First-principles data

Q: What does PET-OMAD-S+D3(BJ) (machine-learned potential) give for Mg2SnSiN4 in I-4 (-1.6% uniaxial strain along [001])?
A: The E_strain is 0.427 meV atom⁻¹ and the uniaxial stress (tension positive) is -0.792 GPa.

Task: estimate the SevenNet-0 (machine-learned potential) result for Sn2ZrTiO6 in Amm2 (-0.75% biaxial strain in the (001) plane).
Answer: E_strain 0.990 meV atom⁻¹ and mean in-plane stress σ∥ (positive = tensile) -1.475 GPa

Task: estimate the PBEsol result for MnFe2 in Fmmm, orthorhombic (-3% biaxial strain in the (001) plane) (remark: doubtful).
Answer: E_strain 32.35 meV atom⁻¹

Task: estimate the SevenNet-l3i5 (machine-learned potential) result for BaSr2MgGe2O8 in P-3m1 (-1.5% biaxial strain in the (0001) plane).
Answer: E_strain 3.970 meV atom⁻¹ and mean in-plane stress σ∥ (positive = tensile) -3.022 GPa

Q: What does PBE give for NaLiTa2O6 in R32, rhombohedral (+1.5% uniaxial strain along [1-100])?
A: The E_strain is 1.742 meV atom⁻¹ and the uniaxial stress (tension positive) is 3.199 GPa.

Q: What does PET-OMAD-S (machine-learned potential) give for BaAlBO3F2 in P-62c, hexagonal (-1.5% biaxial strain in the (0001) plane, other dimensions held)?
A: The E_strain is 3.988 meV atom⁻¹ and the mean in-plane stress σ∥ (positive = tensile) is -3.725 GPa.

Task: estimate the rev-vdW-DF2 result for hexagonal GST (-0.5% uniaxial strain along [1-100]).
Answer: E_strain 0.152 meV atom⁻¹ and uniaxial stress (tension positive) -0.314 GPa

Task: estimate the PBEsol result for Cd2GeSiO6 in R3, rhombohedral (+0.8% uniaxial strain along [0001]).
Answer: E_strain 0.445 meV atom⁻¹ and uniaxial stress (tension positive) 1.628 GPa

Task: estimate the PBE result for a freestanding sheet of CuAlI4 (+0.5% biaxial strain in its plane).
Answer: E_strain 0.289 meV atom⁻¹ and average in-plane stress (tensile positive) 0.200 N/m

Task: estimate the MACE-MPA-0 (machine-learned potential) result for MgZn3SSe3 in Pm, monoclinic (+2% biaxial strain in the (001) plane).
Answer: E_strain 3.635 meV atom⁻¹ and mean in-plane stress σ∥ (positive = tensile) 1.205 GPa

Q: What does MACE-MPA-0 (machine-learned potential) give for In2GaAl3N6 in Cm, monoclinic (+1.6% uniaxial strain along [010])?
A: The E_strain is 2.242 meV atom⁻¹ and the uniaxial stress (tension positive) is 3.558 GPa.

Task: estimate the Stillinger-Weber (force field) result for Cd4SeSTe2 in Pm (+2.4% biaxial strain in the (001) plane).
Answer: E_strain 9.608 meV atom⁻¹ and mean in-plane stress σ∥ (positive = tensile) 2.105 GPa

Q: What does PBE give for In2Al3P2As3 in Cm (+0.8% uniaxial strain along [001])?
A: The E_strain is 0.545 meV atom⁻¹ and the uniaxial stress (tension positive) is 0.902 GPa.

Task: estimate the MACE-MPA-0 (machine-learned potential) result for Li2TaNbO6 in R-3, rhombohedral (+1.6% uniaxial strain along [1-100]).
Answer: E_strain 1.900 meV atom⁻¹ and uniaxial stress (tension positive) 3.433 GPa

Q: What does PBE give for MgZnO2 in P3m1, trigonal (-1.5% uniaxial strain along [1-100])?
A: The E_strain is 1.124 meV atom⁻¹ and the uniaxial stress (tension positive) is -1.827 GPa.

Q: What does GFN1-xTB (tight binding) give for Al5P4As in I-4, tetragonal (-2% biaxial strain in the (001) plane)?
A: The E_strain is 5.579 meV atom⁻¹ and the mean in-plane stress σ∥ (positive = tensile) is -2.139 GPa.

Q: What does PBE give for a sheet of In2SeS (-1.2% biaxial strain in its plane)?
A: The E_strain is 2.163 meV atom⁻¹ and the average in-plane stress (tensile positive) is -0.857 N/m.

Task: estimate the PET-MAD-S 1.6+D3(BJ) (machine-learned potential) result for Cs2LiInCl6 in P4/mmm, tetragonal (+3.6% uniaxial strain along [110], other dimensions held).
Answer: E_strain 5.451 meV atom⁻¹ and uniaxial stress (tension positive) 1.656 GPa

Task: estimate the PBEsol result for TaAl in P4/mmm, tetragonal (+1% uniaxial strain along [001]).
Answer: E_strain 0.823 meV atom⁻¹ and uniaxial stress (tension positive) 1.875 GPa

Q: What does r2SCAN+rVV10 give for Mg2CdHg3O6 in R3 (-1% biaxial strain in the (0001) plane)?
A: The E_strain is 0.983 meV atom⁻¹ and the mean in-plane stress σ∥ (positive = tensile) is -1.071 GPa.

Task: estimate the PET-MAD-S 1.6 (machine-learned potential) result for Mg5ZnO6 in C2/m, monoclinic (-3% biaxial strain in the (001) plane, other dimensions held).
Answer: E_strain 23.58 meV atom⁻¹ and mean in-plane stress σ∥ (positive = tensile) -14.46 GPa

Q: What does PET-OMat-S (machine-learned potential) give for Cu3Te2 in P4mm, tetragonal (+3% biaxial strain in the (001) plane)?
A: The E_strain is 8.793 meV atom⁻¹ and the mean in-plane stress σ∥ (positive = tensile) is 2.288 GPa.

Task: estimate the BLYP result for a freestanding sheet of InGaSe2 (+2% biaxial strain in its plane).
Answer: E_strain 5.457 meV atom⁻¹ and average in-plane stress (tensile positive) 1.171 N/m

Task: estimate the PBEsol result for AlGa2N3 in Imm2, orthorhombic (+1.5% biaxial strain in the (001) plane, other dimensions held).
Answer: E_strain 6.422 meV atom⁻¹ and mean in-plane stress σ∥ (positive = tensile) 6.021 GPa

Task: estimate the PET-OMAD-S (machine-learned potential) result for AlInO3 in R3c, rhombohedral (+1.6% biaxial strain in the (0001) plane, other dimensions held).
Answer: E_strain 8.059 meV atom⁻¹ and mean in-plane stress σ∥ (positive = tensile) 7.617 GPa

Task: estimate the SevenNet-l3i5 (machine-learned potential) result for Mn2STe in R3m, rhombohedral (+1.5% shear strain between [0001] and [11-20]).
Answer: E_strain 0.200 meV atom⁻¹ and shearing stress 0.162 GPa

Task: estimate the PBEsol result for LaLuAl2O6 in I-42m, tetragonal (+2% biaxial strain in the (001) plane).
Answer: E_strain 7.966 meV atom⁻¹ and mean in-plane stress σ∥ (positive = tensile) 6.160 GPa

Q: What does revPBE+D3(BJ) give for 1T-tin diselenide (+3% uniaxial strain along [1-100], other dimensions held)?
A: The E_strain is 7.428 meV atom⁻¹ and the uniaxial stress (tension positive) is 3.106 GPa.

Q: What does SevenNet-l3i5 (machine-learned potential) give for Zr2Ti3N5 in C2/m, monoclinic (+1.2% uniaxial strain along [001])?
A: The E_strain is 1.405 meV atom⁻¹ and the uniaxial stress (tension positive) is 3.515 GPa.

Task: estimate the LDA result for cubic CsPbF3 in Pm-3m (+2% biaxial strain in the (001) plane).
Answer: E_strain 5.677 meV atom⁻¹ and mean in-plane stress σ∥ (positive = tensile) 2.437 GPa

Task: estimate the optB88-vdW result for CaFCl in P4/nmm, tetragonal (-1.5% biaxial strain in the (001) plane).
Answer: E_strain 2.078 meV atom⁻¹ and mean in-plane stress σ∥ (positive = tensile) -1.300 GPa

Q: What does PET-OMAD-S (machine-learned potential) give for Sc2TaBiN4 in P-6m2, hexagonal (+3% uniaxial strain along [1-100])?
A: The E_strain is 10.92 meV atom⁻¹ and the uniaxial stress (tension positive) is 9.443 GPa.